{"compound": "Mo2ZnLi2N4", "space_group": "P6_3mc", "method": "GGA-PBEsol", "net magnetic moment [μB/atom]": 0.00}
{"compound": "PbB2O3F2", "space_group": "P31m", "method": "r²SCAN", "bulk modulus [GPa]": 75}
{"compound": "AuCsH4", "space_group": "I4/mcm", "method": "r²SCAN+rVV10", "net magnetic moment [μB/atom]": 0.00}
{"compound": "NiNbSi", "space_group": "Pnma", "method": "r²SCAN", "volume [Å³/atom]": 13.4}